DFT results

crystal & symmetry & case & method & remark & result \\
\hline
reaction Co(tmeda)Cl2(g) + 3 SiH4(g) → CoSi2(s) + tmeda(g) + SiCl2(g) + 6 H2(g) & - & tmeda: tetramethylethylenediamine & r2SCAN+rVV10//rev-vdW-DF2 & this method missed its lab check, putting depositions too far uphill & electronic energy of reaction -0.06 eV; Gibbs free energy of reaction at 200 °C and 1 bar partial pressure of each gas -2.53 eV; Gibbs free energy of reaction at 300 °C and 1 bar partial pressure of each gas -2.98 eV; Gibbs free energy of reaction at 400 °C and 1 bar partial pressure of each gas -3.44 eV \\
clean Cu(111) & - & reaction Ru(tmm)(CO)3 → Ru(tmm)(CO)2* + CO* (Ru(tmm)(CO)3 = tricarbonyl(trimethylenemethane)ruthenium) at a full inhibitor layer of 1-octanethiol (bound by OctSH → C8H17S* + ½ H2; 6.1 per nm²), less one molecule per cell,, 1.48 nm² periodic slab model & optB88-vdW//r2SCAN+rVV10 & not checked against measurements; a higher saddle may lie on the way; an unconfirmed saddle; the inhibitors move aside, over an unknown barrier & apparent barrier (transition state vs. separated reactants) 2.80 eV; E$_a$ from the adsorbed state 3.59 eV; ΔE$_{TS}$, inhibited minus uninhibited surface, each at its best site 2.84 eV \\
clean (100)-oriented TiN surface & - & WF6 adsorbed, 1.16 nm² periodic slab model & r2SCAN+rVV10 & not checked against measurements & molecular ΔE$_{ads}$ (negative for binding) -3.66 eV \\
aqueous conversion of [RuO2(H2O)4]²⁺ (octahedral, triplet) to [RuO2(H2O)4]²⁺ (octahedral, singlet) & - & - & LC-ωPBE-D3(BJ)/SMD//B3LYP-D4 with no outer waters & not checked against measurements & ΔG° at 25 °C 35.5 kJ mol⁻¹ \\
CH$_2$-bridged OSG (SiCOH) with CH$_2$ at 25% of the bridging sites (modeled as Si$_{32}$C$_{16}$O$_{48}$H$_{32}$) & - & reaction Si-C + NH3 → Si-NH2 + H-C of one molecule with one Si-C bond, attack at the Si of one SiO2C2 unit, 1.87 Å bond taken as typical, leaving C attached to 2 H and 2 Si at 109°, 110° and 111° to this bond & rev-vdW-DF2 on r2SCAN+rVV10 geometries & the same calculation in r2SCAN+rVV10 missed its lab check on reaction energies; the glass is a bond-switching model & reaction energy ΔE referenced to the isolated molecule and the bare glass, negative if favorable 0.16 eV \\
Sb in place of one Si atom 1.4 Å below the Si-terminated NiSi2(111) surface & - & - & rev-vdW-DF2 & metastable, as the impurity lies lower away from the site & signed vertical distance of Sb above the clean slab's top atoms -1.35 Å; off-centre displacement of the antimony atom 0.09 Å; nearest Sb–Ni separation 2.44 Å; nearest Sb–Si separation 2.80 Å; atoms-in-molecules (AIM) charge of antimony 0.29 e; maximum relaxation distance of any host atom 0.23 Å \\
amorphous InGaZnO$_4$ cooled from the melt at 3 K/ps & - & In atom (bonded to 5 O at 2.07 to 2.21 Å), quenched sample no. 5, free of defects & LAK on r2SCAN geometries & such values missed their lab check, which had only other elements; a learned potential made the glass & C_Q(¹¹⁵In) 273 MHz \\
SiHCH3 adsorbed on Ru/Si-terminated CsCl-type RuSi(110) & - & - & optB88-vdW//rev-vdW-DF2 & the same calculation in rev-vdW-DF2 missed its lab check & formation energy taking CH$_4$(g), SiH$_4$(g) and H$_2$(g) as reference states -0.53 eV \\
hydroxylated α-cristobalite SiO$_2$(101) with 4.9 single silanols per nm² & - & reaction O-HfI3* + NH3 → O-HfI2(NH2)* + HI (co-reactant's ligand exchange; following O-H* + HfI4 → O-HfI3* + HI; the grafted Hf is bonded to one O and one OH of the surface), 1.63 nm² simulation cell & r2SCAN+rVV10 & not checked against measurements & E$_{ads}$ of the unreacted molecule (negative = bound) -1.22 eV; energy of reaction between isolated reactants and isolated products 0.86 eV; energy of reaction from isolated reactants to isolated products, at the best site identified 0.65 eV; reaction energy excluding product desorption (separated reactants to adsorbed products) 0.29 eV; energy needed to release the adsorbed product into the gas phase 0.57 eV \\
parallel-plate capacitor of wurtzite-type AlN(0001) with both Al(111) plates grounded & - & 8 cation planes thick, fcc Al strained to fit the film, abrupt single-domain model, polarized from bottom to top, with one N moved from the film's outermost layer into the electrode at the top interface, one per 58 Å², neutral cell & PBEsol on r2SCAN+rVV10 geometries & not checked against measurements; an electrode reconstructed & total-energy change for uptake of that nitrogen atom by the electrode 3.28 eV \\
p(2×1)-O/W(110) (0.5 ML, threefold hollow) & - & surface O atom (bonded to 3 W; level with the surface's top heavy atom; one of 8 alike) & r2SCAN ΔSCF on r2SCAN+rVV10 geometries & its lab check passed, but had no case like this & oxygen 1s electron binding energy below the Fermi level after calibration against a single experimental peak 530.49 eV \\
LiRhGa$_2$ & No. 225 & r2SCAN-relaxed structure & r2SCAN + Boltzmann transport with a constant relaxation time & this method missed its lab check on Hall coefficients for a constant mean free path & low-field Hall coefficient R$_0$ at T = 295 K 1.01 ×10⁻¹⁰ m³/C \\
aqueous-phase peracetic acid oxidation of the Si-Sn bond in a SiH$_3$-SnH$_3$ cluster representing SiGeSn & - & +3 explicit H2O, 1 M etchant, 1-step oxidation & PBE0-D3(BJ)/SMD//B3LYP-D4 & this method missed its lab check; the change with temperature is unreliable & lg(k/s⁻¹) per bond from Eyring theory at 80 °C and c(etchant) = 1 mol/L -2.5 \\
one Ag atom on free-standing monolayer 1H-WSe2 with two Se vacancies, one in each face and as close as they can be & - & at the transition state for passing through & r2SCAN+rVV10 & - & absolute out-of-plane displacement from the sheet mid-plane 0.00 Å; electrons lost by Ag according to Bader charge analysis -0.24 e; Hirshfeld moment on Ag 0.04 Bohr magnetons; net spin moment 1 Bohr magnetons; nearest-neighbor Ag–W distance 2.54 Å; E$_{def}$(sheet) 4.03 eV \\
the gas-phase ion-pair formation e⁻ + IrF3(OH) → IrF2(OH)⁺ + F⁻ + e⁻ & - & - & PBE0-D3(BJ)//ωB97X-D3(BJ) & not checked against measurements & thermochemical onset at 0 K 10.29 eV \\
gas-phase dissociation B(CH2tBu)Cl2⁻ → B(CH2tBu)Cl + Cl⁻ & - & - & ωB97M-V//ωB97X-D3(BJ) & not checked against measurements & energy change on dissociation at 0 K 1.71 eV \\